Calculated properties

hexagonal lithium tetrahydroborate by r²SCAN => density 0.66 g/cm³, energy above competing phases 35 meV/atom, cohesive energy 3.19 eV/atom [expt.: LiBH4 (Pnma): density 0.67 g/cm³]
Ba3Rh5In intermetallic [P-3m1] by r²SCAN => density 9.03 g/cm³, energy above competing phases 5 meV/atom, cohesive energy 4.25 eV/atom, states at Fermi level 0.36 per eV per atom
lithium thallium oxide LiTlO2 [I4_1/amd] by r²SCAN => density 8.46 g/cm³, cohesive energy 3.57 eV/atom
calcium hexafluoroplatinate(IV) [R-3] by r2SCAN+rVV10 => density 5.21 g/cm³, energy above competing phases -84 meV/atom, cohesive energy 4.31 eV/atom [expt.: density 4.86 g/cm³ (LiSbF6 type, powder)]
nickel titanium [P-3] by r²SCAN => density 6.64 g/cm³, energy above competing phases 34 meV/atom, states at Fermi level 0.70 per eV per atom [expt.: TiNi (phase not stated): density 6.45 g/cm³]
gadolinium rhenium oxide Gd2ReO5 [P4/n] by r²SCAN => density 9.18 g/cm³, energy above competing phases -16 meV/atom, cohesive energy 6.74 eV/atom
sodium chromium fluoride Na2CrF4 [P2_1/c] by r²SCAN => density 3.26 g/cm³, energy above competing phases 86 meV/atom, cohesive energy 4.18 eV/atom
potassium niobium tungsten oxide KNbWO6 [Pm] by r²SCAN => density 5.87 g/cm³, energy above competing phases 86 meV/atom, cohesive energy 6.10 eV/atom
KTiTe [P4/nmm] by r2SCAN+rVV10 => density 3.51 g/cm³, energy above competing phases 207 meV/atom, cohesive energy 3.47 eV/atom
chromium osmium oxide Cr2OsO6 [P4_2/mnm] by r²SCAN => density 7.15 g/cm³, energy above competing phases -34 meV/atom, cohesive energy 5.45 eV/atom, states at Fermi level 0.05 per eV per atom
ZnMnO2 [P-4m2] by r2SCAN+U => density 5.06 g/cm³
CeNiGa2 intermetallic [Cmmm] by r²SCAN => density 7.40 g/cm³, cohesive energy 4.22 eV/atom, states at Fermi level 0.87 per eV per atom
ReO3Cl [C2/m], no spin by r2SCAN+rVV10 => density 5.40 g/cm³, cohesive energy 5.00 eV/atom
Lu2NbO5(OH) [P-1], no spin by r²SCAN => density 7.60 g/cm³, cohesive energy 6.56 eV/atom
rock-salt rubidium iodide by GGA-PBE => density 3.36 g/cm³, energy above competing phases -988 meV/atom, cohesive energy 2.56 eV/atom [expt.: density 3.55 g/cm³ (NaCl type), cohesive energy 125.5 kcal/mol (298 K)]
S2Br2 [Aea2] by r2SCAN+D4 => density 3.14 g/cm³, energy above competing phases -21 meV/atom
dititanium monoxide [I4_1/amd] by r²SCAN => density 5.05 g/cm³, cohesive energy 5.96 eV/atom, states at Fermi level 0.53 per eV per atom [expt.: Ti2O (hexagonal, P-3m1): density 5 g/cm³ (X-ray density)]
OsK2O2Cl4 [I4/mmm] by GGA-PBE => density 3.19 g/cm³, energy above competing phases 6 meV/atom, cohesive energy 3.79 eV/atom [expt.: density 3.42 g/cm³]
VCs3CO8 [Cm] by GGA-PBE => density 3.75 g/cm³, energy above competing phases 42 meV/atom, cohesive energy 4.78 eV/atom
NaFeSe2O6 [P2_1/c] by r²SCAN => density 4.41 g/cm³, energy above competing phases 12 meV/atom, cohesive energy 4.05 eV/atom
yttrium hafnium oxide Y2Hf5O13 [P-1] by GGA-PBE => density 8.69 g/cm³, cohesive energy 7.51 eV/atom
Rb2BaCrI6 [P21] by r2SCAN+rVV10 => density 4.41 g/cm³, energy above competing phases 50 meV/atom, cohesive energy 3.08 eV/atom
double perovskite NbInSr2O6 [P2_1/c] by r²SCAN => density 5.92 g/cm³, energy above competing phases -33 meV/atom, cohesive energy 5.85 eV/atom
Sr3Li4Ge2N6 [C2/m] by GGA-PBE => density 4.36 g/cm³, cohesive energy 3.93 eV/atom